Q: What does DFT-PBEsol give for Cu2HfTe3 (C2/m)?
A: The mean distance from Hf to its 9 nearest neighbours is 2.907 Å.

Task: estimate the DFT-r2SCAN result for monoclinic Mo₄ZrHf₃Si₄ (Pm).
Answer: mean distance from Hf to its 9 nearest neighbours 2.881 Å and mean distance from Zr to its 9 nearest neighbours 2.890 Å